At the scalar-relativistic PBE0 level, an isolated Ne⁰–W⁰ atom pair (lowest electronic state found, relative to the separate atoms) (remark: not checked against measurements; lacks spin-orbit coupling, which matters here) shows a potential energy of interaction with the atoms 2.4 Å apart of 0.486 eV, a potential energy of interaction with the atoms 2.6 Å apart of 0.270 eV, a potential energy of interaction with the atoms 2.8 Å apart of 0.150 eV and a potential energy of interaction with the atoms 3 Å apart of 0.082 eV.